Simulation summary

At the HSE06 level, an Ag1 Al3 Fe2(110) slab (P4/mmm, tetragonal) (8.1 Å film) shows a net magnetization of 0.80 μB/atom.